| Crystal | Symmetry | System | Theory | Remark | Formation energy E_f [eV] |
|---|---|---|---|---|---|
| La5Sb3Br | P6_3/mcm | V_Sb× defect, pure-element reservoirs, 36-atom supercell | r²SCAN+SOC | doubtful: it includes the strain energy of another functional's geometry | 4.4 |
| VHfNbC3 | P3m1 | Vac_V× defect, pure-element reservoirs, 24-atom supercell | DFT-PBEsol | - | 6.1 |
| BaMnS2O8 | R-3 | Mn_S× defect, pure-element reservoirs, 36-atom supercell | DFT-PBEsol | doubtful: the cell isn't fully relaxed | 0.8 |
| Y8As4P3S | R-3m | neutral Y vacancy (next to 3 As, 2 P and 1 S), 32-atom cell, from the pure elements | DFT-r2SCAN | - | 5.8 |
| MgSc2In | Fm-3m | Mg_Sc× defect, pure-element reservoirs, 32-atom supercell | DFT-r2SCAN | - | 0.5 |
| LaAgSb2 | P4/nmm | V_Sb× defect (4-fold site), pure-element reservoirs, 32-atom supercell | rev-vdW-DF2 | doubtful: it includes the strain energy of another functional's geometry | 1.9 |
| Ga4AsBi3 | P-43m | Bi_As× defect, pure-element reservoirs, 32-atom supercell | DFT-r2SCAN | - | 0.5 |
| Y10In3Te3 | P-62m | V_In× defect, pure-element reservoirs, 32-atom supercell | BEEF-vdW | doubtful: it includes the strain energy of another functional's geometry | 2.6 |
| Ni9InSn2 | P4/mmm | neutral In vacancy, 48-atom cell, from the pure elements | DFT-PBEsol | - | 3.1 |
| Y2GeCl2 | - | V_Y× defect in a sheet, pure-element reservoirs, 45-atom supercell | DFT (LDA) | doubtful: it includes the strain energy of another functional's geometry | 4.9 |
| MgLa2Pd3As4 | P-4m2 | V_Pd× defect (4-fold site), pure-element reservoirs, 40-atom supercell | r²SCAN-L | doubtful: it includes the strain energy of another functional's geometry | 1.0 |
| MgZr3N | Pmmm | Mg_Zr× defect (site 2 of 2), pure-element reservoirs, 30-atom supercell | MACE-MPA-0 (machine-learned potential) | - | 0.8 |